Formula	Symmetry	System	Functional	Remark	Total spin moment ms of the cell [μB]
Ni2In3	P-3m1	Fe substituting for In (11-fold site), 1 in 18	DFT (PBEsol)	doubtful	3.228